DFT results

* Si₂H₆ on (CH₃)₃CN/Mo(110) at a precoverage of 2.9 (CH₃)₃CN/nm², simulation cell of 1.75 nm² in the surface plane: rev-vdW-DF2 (remark: it may split as it lands) longest Si-H bond length in the adsorbate 1.50 Å, d_Si–Si of the adsorbed species 2.35 Å
* SiH₂N(CH₃)₂/C54-TiSi₂(131) (Si/Ti-terminated, axis convention a < b < c): rev-vdW-DF2 longest Si-H bond length in the adsorbate 1.67 Å
* Si₂H₆ on acac-precovered Rh(111) (1.3 acac/nm²), 1.57 nm² cell, acac: acetylacetonate: rev-vdW-DF2 (remark: an adsorbed state may be short-lived; only a state on top of the layer, and a chemisorbed one may have been missed; it may split as it lands) longest Si-H bond length in the adsorbate 1.50 Å, d_Si–Si of the adsorbed species 2.35 Å
* SiH₃N(CH₃)₂ adsorbed on tetragonal MoSi₂(110) with mixed Mo/Si termination: rev-vdW-DF2 (remark: some starts fell apart, so it may be short-lived) longest Si-H bond length in the adsorbate 1.89 Å
* surface ring cyclo[C(CH₂CH₃)(SiH₂)CHCHCHCH] on Si-terminated IrSi(011) (in the setting with b < a < c): rev-vdW-DF2 longest Si-H bond length in the adsorbate 1.68 Å
* Si3H8 adsorbed on Si-terminated TaSi2(10-12) precovered with 9.2 Cl per nm², 1.53 nm² cell: rev-vdW-DF2 (remark: the surface itself rearranges; it may split as it lands; may include a further rebuilding of the surface; the layer is metastable) longest Si-H bond length in the adsorbate 1.50 Å, d_Si–Si of the adsorbed species 2.35 Å